DFT results

Calculations on a surface Al atom (bonded to 8 Al, and to C of the adsorbate; 0.1 Å below the adsorbate-free surface's top heavy atom; one of 3 alike) beside reacted hexafluorobutadiene (split into 2 × F (on Al) and C4F4 (on Al)) on clean Al(111) (surface coverage 0.91 nm⁻²) with r²SCAN ΔSCF on r²SCAN+rVV10 geometries (remark: its lab check passed, but had no case like this; other products may be lower) yield a core-level Al 2p3/2 binding energy (from the Fermi level, calibrated to one measured line) of 72.59 eV, a core-level Al 2p3/2 binding-energy shift (relative to the substrate's own line) of -0.06 eV, an initial-state part of the Al 2p3/2 shift (relative to the substrate's own line) of -0.13 eV and a final-state (screening) part of the Al 2p3/2 shift (relative to the substrate's own line) of 0.07 eV. With r²SCAN ΔSCF on r²SCAN+rVV10 geometries, we obtain for a surface Al atom (bonded to 3 N, and to C of the adsorbate; 1.6 Å below the adsorbate-free surface's top heavy atom) beside reacted ZnEt2 (split into C2H5Zn (on F) and C2H5 (on Al)) on AlN(0001) with a 3:4 ratio of adsorbed F to top-layer Al (surface coverage 1.00 nm⁻²) (remark: its lab check passed, but had no case like this; the slab has an unscreened polarization field; the slab's own field lowers the top's lines by roughly 0.55 eV against the substrate's; its calibration, in a metal, may not carry over; other products may be lower) a core-level Al 2p3/2 binding energy (from the vacuum level of the adsorbate-free surface, calibrated to one measured line) of 79.13 eV. Calculations on an Al atom (in C4H10AlO; bonded to O and C, and to 3 O of the surface) of the adsorbed product of the step O-H* + AlMe2(OiPr) → O-AlMe(OiPr)* + CH4 on surface-hydroxylated m-ZrO₂(001) (7.5 OH_br/nm²) (surface coverage 0.93 nm⁻²) with r²SCAN ΔSCF on r²SCAN+rVV10 geometries (remark: its lab check passed, but had no case like this; its calibration, in a metal, may not carry over; the product may have lower forms) yield a core-level Al 2p3/2 binding energy (from the vacuum level of the adsorbate-free surface, calibrated to one measured line) of 78.35 eV. Calculations on an Al atom (bonded to 3 C, and to N of the surface) of intact adsorbed AlEt3 on TaN(100) (cubic, clean, distorted) (surface coverage 0.65 nm⁻²) with r²SCAN ΔSCF on r²SCAN+rVV10 geometries (remark: its lab check passed, but had no case like this; the thin slab distorts; the surface is metastable, as it has a lower form; the slab is probably too thin, so it may be 0.4 eV off; its calibration, in a metal, may not carry over) yield a core-level Al 2p3/2 binding energy (from the Fermi level, calibrated to one measured line) of 73.50 eV. With r²SCAN ΔSCF on r²SCAN+rVV10 geometries, we obtain for a surface Al atom (bonded to 6 Ru and 3 Al, and to C and 2 Co of the adsorbate; level with the adsorbate-free surface's top heavy atom) beside intact adsorbed dicobalt hexacarbonyl tert-butylacetylene on bare RuAl(110) surface (surface coverage 1.00 nm⁻²) (remark: its lab check passed, but had no case like this; partly dissociated, with a bond stretched by over 18%; its calibration, in a metal, may not carry over; at best metastable, as a reacted form is lower) a core-level Al 2p3/2 binding energy (from the Fermi level, calibrated to one measured line) of 72.11 eV. With PBEsol ΔSCF on r²SCAN+rVV10 geometries, we obtain for a surface Al atom (bonded to 5 O, and to S of the adsorbate; level with the adsorbate-free surface's top heavy atom) beside reacted H2S (split into SH (on Al) and H (on O)) on bare alpha-Al₂O₃ (11̄02) (surface coverage 0.82 nm⁻²) (remark: its lab check passed, but had no case like this; its calibration, in a metal, may not carry over; other products may be lower) a core-level Al 2p3/2 binding energy (from the vacuum level of the adsorbate-free surface, calibrated to one measured line) of 78.80 eV. Calculations on an Al atom (bonded to N, and to 3 Ru of the surface) of intact adsorbed AlH3(NMe3) on clean Ru(0001) (surface coverage 0.99 nm⁻²) with RPBE ΔSCF on r²SCAN+rVV10 geometries (remark: its lab check passed, but had no case like this; its calibration, in a metal, may not carry over) yield a core-level Al 2p3/2 binding energy (from the Fermi level, calibrated to one measured line) of 73.28 eV.